Calculated properties

We ran r2SCAN+D3(BJ) on lutetium yttrium oxide (LuYO3) (P21/m) (remark: doubtful) and found that its harmonic mean of the directional hole effective masses is 1.534 m_0. We ran MACE-MPA-0 (machine-learned potential) on CuNiBi2In8 intermetallic (I4/mmm) and found that its K0 is 42 GPa. We ran hybrid DFT (HSE06) on TiMnCoSn (F-43m) (-1.5% biaxial strain in the (001) plane) (remark: without LO-TO splitting) and found that its highest optical phonon frequency at Γ is 304 cm-1. When BaAgZn2Ga intermetallic (Imm2) (pressurized to 1 GPa) is calculated with r2SCAN+SOC, the V/N is 22 Å3/atom. We ran HSE06+BSE on magnesium zinc oxide (Mg5ZnO6) (P4/mmm) and found that its 589 nm refractive index with excitonic contributions included is 1.909. When magnesium gold oxide (MgAu2O4) (I41/a) is calculated with MACE-MPA-0 (machine-learned potential), the lowest optical phonon frequency at Γ (imaginary shown as negative) is -96.39 cm-1. When barium strontium molybdenum oxide (BaSrMo2O8) (Pm) ((100) in-plane biaxial strain of -1.6%) is calculated with DFT (PBEsol), the V/N is 16 Å3/atom. We ran optB88-vdW on tantalum niobium phosphide (TaNb2P3) (Imm2) and found that its V/N is 16 Å3/atom. When ordered GaP0.8As0.2 (I-4m2) is calculated with DFT (PBEsol), the static relative permittivity is 13. When calcium tin nitride (CaSnN2) (I-42d) is calculated with DFT (r2SCAN), the lowest optical phonon frequency at Γ (imaginary shown as negative) is 155.1 cm-1, the mean electronic dielectric constant ε∞ is 5.758 and the directionally averaged long-wavelength refractive index is 2.400. We ran DFT (r2SCAN) on Nb4RuMo3 (P4/mmm) and found that its bulk resistivity at room temperature is 10 micro-ohm cm. When indium sulfide (InS3) (P1) is calculated with DFT (LDA), the harmonic mean of the directional hole effective masses is 1.101 m_0 and the highest Γ-point phonon frequency of the simulation cell is 440.8 cm-1. We ran LAK on NiAs-type ScTe ([1-100] axis strained uniaxially by -2%) and found that its density of states within about 0.2 eV of the Fermi energy is 0.744 states/eV per atom and its average band velocity magnitude at EF is 3.228 10⁵ m/s. When TaSnS3Se (P3m1) is calculated with SCAN+rVV10, the V/N is 22 Å3/atom. When Zr2VC2N (P-3m1) is calculated with DFT (PBEsol), the C33 is 505.9 GPa, the C44 is 209.3 GPa, the orientationally averaged unscreened plasma frequency is 3.376 eV, the intraband plasma frequency ωp (E ∥ ab) is 3.714 eV, the unscreened plasma frequency along c is 2.570 eV and the ρ × λ (directional average) is 21.00 10⁻¹⁶ Ω m². When Y4AsBiSb2 (Cmmm) (-3.6% biaxial strain in the (001) plane) is calculated with hybrid DFT (HSE06), the V/N is 27 Å3/atom. When Cu2SnS2Te (Imm2) (pressurized to 12 GPa) is calculated with DFT (r2SCAN), the V/N is 20 Å3/atom. We ran DFT (LDA) on Sn2O3 (R-3) (+2.4% biaxial strain in the (0001) plane, other dimensions held) (remark: doubtful: it relaxed to a cell whose proportions differ from the given one's by over 8%) and found that its lowest optical phonon frequency at Γ (imaginary shown as negative) is 107.3 cm-1. We ran GAM on HfZrCS (R3m) and found that its density of states within about 0.2 eV of the Fermi energy is 0.108 states/eV per atom. When Zr4CN3 (Cmmm) is calculated with SevenNet-l3i5 (machine-learned potential), the V/N is 13 Å3/atom. We ran DFT (PBEsol) on RbTaSCl4 (C2) ((010) in-plane biaxial strain of -2%) and found that its unit cell dimension a is 11.38 Å, its lattice parameter b is 5.190 Å, its length of lattice vector c is 6.886 Å, its ρ_calc is 3.873 g/cm3, its average nearest-neighbor distance is 2.452 Å and its minimum distance from Cl to its nearest neighbors is 2.353 Å. We ran DFT (r2SCAN) on magnesium mercury zinc telluride (Mg2HgZnTe4) (P3m1) and found that its lowest optical phonon frequency at Γ (imaginary shown as negative) is 21.35 cm-1, its average lattice thermal conductivity at 300 K is 2.388 W/(m·K), its lattice thermal conductivity perpendicular to the c axis at 300 K is 2.908 W/(m·K) and its average lattice thermal conductivity of the isotopically pure crystal at 300 K is 2.440 W/(m·K). When calcium lanthanum telluride (CaLa2Te3) (P-3m1) ([0001], [1-100] shear strain component = +5.4%) is calculated with HSE03 (remark: without LO-TO splitting), the highest optical phonon frequency at Γ is 200 cm-1. We ran PET-MAD-S 1.6+D3(BJ) (machine-learned potential) on Li2CdSiSe2Te2 (Fmm2) (remark: without LO-TO splitting) and found that its highest optical phonon frequency at Γ is 407 cm-1. We ran DFT (PBEsol) on cesium tin lead antimonide (Cs4Sn3PbSb4) (P3m1) and found that its K0 is 22 GPa. We ran MACE-MPA-0+D3(BJ) (machine-learned potential) on Co4P4SeS3 (R3) (+2.4% biaxial strain in the (10-10) plane) and found that its strain energy per atom is 15.51 meV/atom and its average of the two in-plane principal stresses (tension taken as positive) is 7.385 GPa. When barium manganese gallium germanide (BaMnGa2Ge) (P4/mmm) is calculated with DFT (PBEsol), the C33 is 225.0 GPa, the C44 is 38.85 GPa, the ν (Hill average) is 0.225, the longitudinal wave speed cL in a polycrystal is 4.885 km s⁻¹, the transverse sound velocity vt of the polycrystalline aggregate is 2.911 km s⁻¹ and the elastic-constant Debye temperature TD is 351.9 K. We ran DFT (PBEsol) on SrCu2S2 (P-3m1) (remark: without LO-TO splitting) and found that its highest optical phonon frequency at Γ is 309 cm-1. When Au5Cu intermetallic (P4/mmm) is calculated with DFT (PBEsol), the V/N is 16 Å3/atom. We ran DFT (LDA) on AgCdI3 (C2/m) and found that its calculated VBM–CBM gap is 1.3 eV. We ran PET-OMAD-S (machine-learned potential) on AgAu (Pmma) and found that its highest Γ-point phonon frequency of the simulation cell is 164.4 cm-1 and its ΔE_mix vs. P63/mmc Au and P63/mmc Ag is -53.23 meV/atom. We ran SevenNet-l3i5 (machine-learned potential) on WNb2Rh3 intermetallic (P4/mmm) and found that its C44 is 61.48 GPa, its ν (Hill average) is 0.403, its longitudinal wave speed cL in a polycrystal is 5.112 km s⁻¹, its transverse sound velocity vt of the polycrystalline aggregate is 2.061 km s⁻¹ and its elastic-constant Debye temperature TD is 277.1 K.